Q: What does DFT (PBEsol) give for the (110) face of SrWGaO₅ (strontium tungsten gallium oxide) (C2/c) (slab thickness = 10.3 Å)?
A: The work function Φ is 2.7 eV.

Q: What does vdW-DF2 give for a Sn dopant on a Ga site (Sn_Ga) (site 1 of 2) in Ga₂AlN₃ (gallium aluminum nitride) (P31m) (1 in every 12 substituted) (remark: doubtful: it includes the strain energy of another functional's geometry)?
A: The substitution energy is 3.5 eV.

Task: estimate the r2SCAN-L result for CsPbBr3 (Cmcm).
Answer: computed maximum gap around the Fermi energy 3.041 eV and computed electronic gap between occupied and empty levels 3.041 eV

Task: estimate the DFT-LDA result for ordered In₀.₆₂₅Ga₀.₃₇₅Se₀.₅S₀.₅ (P3m1).
Answer: computed electronic gap between occupied and empty levels 0.057 eV